When ordered Mo₀.₅W₀.₅Te₂ (P6̄m2) is calculated with rev-vdW-DF2 (remark: doubtful), the direction-averaged hole mass m_h (harmonic mean) is 1.418 m0. When MgLaYO4 (I4mm) is calculated with DFT (LDA) (remark: doubtful), the direction-averaged hole mass m_h (harmonic mean) is 1.455 m0.